DFT results

Compound & Space group & Method & Average volume per atom [Å³/atom] \\
\hline
Li2Mg(CO3)2 & C2/m & hybrid DFT (HSE06) & 9.8 \\